1. DyPdTl intermetallic (space group P-62m): r2SCAN meta-GGA ΔEf -0.74 eV atom⁻¹
2. Y2Ru2Al intermetallic (space group P4/mbm): r2SCAN meta-GGA ΔEf -0.46 eV atom⁻¹
3. K2PbCl6 (potassium hexachloroplumbate(IV)) (space group P-31m): r²SCAN+rVV10 ΔEf -1.52 eV atom⁻¹
4. YbPtGa intermetallic (space group Pnma): r2SCAN meta-GGA ΔEf -1.11 eV atom⁻¹
5. Tl4SiO4 (thallium(I) orthosilicate) (space group I-4): r2SCAN meta-GGA ΔEf -1.47 eV atom⁻¹
6. scandium osmium silicide (ScOsSi) (space group P4/nmm): r2SCAN meta-GGA ΔEf -0.71 eV atom⁻¹
7. calcium copper silicide (CaCu2Si) (space group P6_3/mmc): r2SCAN meta-GGA ΔEf -0.34 eV atom⁻¹
8. potassium copper sulfide (K2Cu9S6) (space group Pm): r2SCAN meta-GGA ΔEf -0.45 eV atom⁻¹
9. AgZn2InTe4 (space group I-42m): r2SCAN meta-GGA ΔEf -0.46 eV atom⁻¹
10. silver cadmium chromium oxide (AgCdCr2O8) (space group C2/m): r²SCAN+U ΔEf -1.39 eV atom⁻¹
11. lithium silver chloride (Li3AgCl4) (space group Cmmm): r2SCAN meta-GGA ΔEf -1.69 eV atom⁻¹
12. Zn2GaSe3Br (space group Pm): r²SCAN+rVV10 ΔEf -0.80 eV atom⁻¹
13. K2CdP2O7 (space group C2/c): r2SCAN meta-GGA ΔEf -2.34 eV atom⁻¹
14. zirconium nickel phosphide (ZrNiP) (space group Pnma): r2SCAN meta-GGA ΔEf -1.19 eV atom⁻¹
15. RhCuGa2 intermetallic (space group Cmme): r2SCAN meta-GGA ΔEf -0.47 eV atom⁻¹
16. Re2RuOs2 intermetallic (space group P6_3/mmc): r2SCAN meta-GGA ΔEf -0.08 eV atom⁻¹